| compound | space group | method | average volume per atom [A^3/atom] |
|---|---|---|---|
| orthorhombic Ni$_3$Co$_2$Rh$_2$Ir | Fmmm | DFT (r2SCAN) | 12.2 |